rev-vdW-DF2//r²SCAN+rVV10 run on hydroxylated α-cristobalite SiO2(101) with 4.9 single silanols per nm², etch step (*NH)2(*O)SiF + HF(g) + H2O(g) → (*NH)(*O)SiF2···*NH2 + H2O(g) (HF adding across the Si-N back bond, with H2O as the proton's relay; NH in place of two of the site's O neighbours), cell area 1.63 nm² (remark: r2SCAN+rVV10 missed its lab check on barriers) finished: activation barrier (from the adsorbed state) = 0.84 eV, transition-state energy (relative to the separated reactants) = -0.36 eV, reverse barrier (from the adsorbed products) = 0.51 eV
ωB97M(2) with measured sublimation enthalpies run on reaction 5 Al(CH3CH(CH2)CH3)3(g) + TaF5(g) → Ta(s) + 5 Al(CH3CH(CH2)CH3)2F(g) + 5/2 CH3CH(CH3)CH3(g) + 5/2 CH3C(CH2)CH3(g) (remark: the same calculation in ωB97M-V missed its lab check) finished: reaction enthalpy at 298 K = -1.69 eV
CCSD(T)//ωB97X-D3(BJ) run on gas-phase dissociative electron attachment e⁻ + AlHMe2 → AlHMe + CH3⁻ (remark: not checked against measurements) finished: thermochemical threshold energy at 0 K = 3.47 eV
rev-vdW-DF2 run on the reaction SiClOC(CH3)(CHC(CH3)(O))* → SiOC(CH3)(CHC(CH3)(O))* + Cl* on Si-terminated MnP-type RhSi(011) (axes b < a < c) finished: Si-Cl distance in the transition state (breaking bond) = 3.02 Å, magnitude of the transition state's imaginary frequency (rigid slab) = 42 cm-1, net Bader charge on the adsorbate in the transition state = -1.22 e, zero-point correction to the forward barrier = -0.03 eV